Calculated properties

hexagonal InGaO3 [P63/mmc] by r²SCAN+D3(BJ)-ATM → calculated largest energy gap near the Fermi level 2.262 eV, calculated ε(lowest unoccupied) − ε(highest occupied) 2.262 eV; vs expt.: InGaO3 (β-Ga2O3 type, C2/m): band gap 3.3 eV (approximate)
Ga1 In2 N5 Sc2 [C2/m] by SevenNet-l3i5 (machine-learned potential) (remark: without LO-TO splitting) → highest Γ-point phonon frequency 559 1/cm
yttrium indium oxide [Pnma], (100)-oriented surface, thickness t = 8.7 Å by HSE06 → average nearest-neighbour interatomic distance 2.115 Å, slab thickness d between the centres of the outermost atoms 7.400 Å, shortest interatomic distance 2.068 Å
SnSb3Te6 [Cm] by r²SCAN+D3(BJ) → E_f -0.2 eV/atom
Bi2 Ga2 Sb2 Te9 [C2/m], 2D form, 1 monolayer by LDA → valence band maximum below the vacuum level 4.9 eV
Pt3NiO8, neutral Ni-on-Pt antisite in a sheet, 36-atom cell by r2SCAN → conduction band minimum below the vacuum level 6.6 eV
La5 O1 Si3 [Fmmm], neutral V(La) center (17-fold site), 36-atom simulation cell, with respect to the elemental phases by HSE06 (remark: doubtful: it includes the strain energy of another functional's geometry) → E_form 2.0 eV
ordered Ta0.2Nb0.8Mo [P4/mmm], neutral Ta(Mo) center (site 3 of 3), supercell size: 40 atoms by r²SCAN+SOC → density of states within about 0.4 eV of the Fermi energy 0.736 states/eV per atom
C2 Y3, (11-20) surface slab, ca. 7 Å thick, outermost yttrium exchanged for lutetium by PBEsol → density of states within about 0.2 eV of the Fermi energy 0.403 states/eV per atom
Al7 As3 P3 Sb1 [Imm2], neutral Sb(As) center (site 1 of 3), supercell size: 28 atoms by r2SCAN → mean radial displacement of the defect's first coordination shell (positive outward) 0.130 Å, largest host-atom relaxation distance 0.137 Å
Ca1 Co4 P2 [P4_2/mnm], neutral V(Co) center, 28-atom simulation cell, with respect to the elemental phases by r2SCAN (remark: doubtful: the cells may be in different spin or electronic states, so their differences needn't come from the stated change) → E_form 0.6 eV
S1 Se1 Sn1 [C2/c] by mBEEF (remark: doubtful) → CBM effective mass 0.46 m_e
C3 Mo1 Ti2 [Pnma], (001)-oriented surface, thickness t = 13.7 Å by PBEsol → calculated energy gap 0.0 eV
Sc2AgGa2 [P4/mbm] by optB88-vdW → density of states within about 0.2 eV of the Fermi energy 0.684 states/eV per atom
Ca2 In1 Pd1 [P4/mmm], Hg(In) center, sublattice concentration 1/8 by SevenNet-0 (machine-learned potential) → substitution energy -0.1 eV
Zr3S5Se [P1], I substituting for Se, 1 in 4 by r²SCAN+D3(BJ) (remark: doubtful) → substitution energy 0.2 eV
Ag3 Cu1 [R-3m], (11-20)-oriented surface, thickness t = 5.6 Å by vdW-DF-cx (remark: doubtful: it includes the strain energy of another functional's geometry) → surface energy σ 1.5 J/m2
orthorhombic SiP2 [Pnma], sheet, 1 layer by rVV10 → valence band maximum below the vacuum level 5.8 eV
Hg2 U1 [P6/mmm], (10-10)-oriented surface, thickness t = 4.4 Å by PBEsol → average nearest-neighbour interatomic distance 2.950 Å, slab thickness d between the centres of the outermost atoms 2.983 Å, shortest interatomic distance 2.950 Å
Y4O [Pm-3m], Hf substituting for Y (12-fold site), 1 in 32 by SG4 (remark: doubtful: it includes the strain energy of another functional's geometry) → substitution energy 0.2 eV
Al2 As3 Ga2 Sb1 [Cmm2], Ge(As) center (site 1 of 2), sublattice concentration 1/12 by PBEsol (remark: doubtful) → substitution energy 1.2 eV
As3 Ga1 In7 P5 [P3m1], neutral V(In) center (site 1 of 7), 48-atom simulation cell, with respect to the elemental phases by SevenNet-l3i5 (machine-learned potential) → E_form 2.8 eV
Al3 Pd2 Sc3 Si1 [P-62m], (10-10)-oriented surface, thickness t = 12.2 Å by HSE06 → calculated energy gap 0.0 eV
Hf2CuZn6 [P-3m1] by PET-OMat-S (machine-learned potential) (remark: without LO-TO splitting) → highest Γ-point phonon frequency 267 1/cm